HSE06 (CP2K, on a learned potential's structure) predicts that boron diffusion along the Si²⁺–O–Si⁴⁺ bridge (across site 27, ∠Si–O–Si = 161°) in Si(001)/SiO2 interface model A with a net charge of +1 has a formation energy referenced to the atom in crystalline Si and the host in the same charge state of 1.49 eV.

hybrid DFT (HSE06) gives P diffusion (q = +1) along Si⁴⁺–O–Si⁴⁺ in a-SiO2 (model A, crossing 7, ∠Si–O–Si = 126°) a formation energy referenced to the atom in crystalline Si and the host in the same charge state of -1.06 eV.